Simulation summary

crystal	space group	theory	calculated least direct gap [eV]	calculated band gap with spin-orbit coupling [eV]
triclinic Li2BiTe3	P-1, No. 2	hybrid DFT (HSE06)	0.75	0.33